Simulation summary

Q: What does optB88-vdW give for trigonal Pb1 Te4 Zn3 in No. 156?
A: The hole effective mass (harmonic mean over directions) is 0.359 m₀.

Q: What does r2SCAN0 give for rhombohedral ordered In0.5Al1.5O3 in No. 148?
A: The theoretical energy gap is 6.82 eV.